formula & case & functional & remark & result \\
\hline
Pb-substituted 4H-SiC (P63mc, 6.25% of C atoms replaced, dopant density 3.0×10²¹ cm⁻³) & periodic neutral impurity centers of 3m symmetry, hexagonal site with a first shell of 4 Si, pristine r2SCAN lattice vectors, non-SOC calculation & LAK on r2SCAN geometries & not checked against measurements; the structure may be peculiar to so small a cell; another form is close in energy, and other methods may prefer it; the doped cell is a semimetal & theoretical ε̄ − EV of the second-lowest in-gap impurity band 1.36 eV; theoretical second-lowest in-gap impurity band bottom above the VBM 0.99 eV; theoretical second-lowest in-gap impurity-band top, E − E_VBM 1.73 eV; electron occupancy of the next-to-lowest impurity band in the gap 100 %; Pb weight of the second-lowest in-gap impurity band 32 %; localization on the atoms neighbouring Pb of the second-lowest in-gap impurity band 22 % \\
In2O3 (space group Ia-3) with 4.17% of the O atoms replaced by I (1.9×10²¹ cm⁻³) & neutral dopants on a regular lattice, r2SCAN cell of the dopant-free crystal, SOC off & DFT-r2SCAN & not checked against measurements & theoretical ε̄ − EV of the second-lowest in-gap impurity band 0.60 eV; theoretical second-lowest in-gap impurity band bottom above the VBM 0.55 eV; theoretical second-lowest in-gap impurity-band top, E − E_VBM 0.65 eV; electron occupancy of the next-to-lowest impurity band in the gap 100 %; I weight of the second-lowest in-gap impurity band 25 %; localization on the atoms neighbouring I of the second-lowest in-gap impurity band 4 % \\